First-principles data

Crystal; Functional; Remark; Q along [1-20] (formation + migration) [eV]; Activation energy difference relative to bulk diffusion, along the easiest direction [eV]; ΔQ + E_seg for the direction of lowest activation energy, with ΔQ = Qgb − Q_bulk [eV]
grain boundary diffusion of Ge along the Σ5 (210)[001] symmetric tilt grain boundary in fcc Rh; RPBE; "the same calculation in r2SCAN missed its lab check; may depend on the cell's width"; 2.11; -1.31; -2.09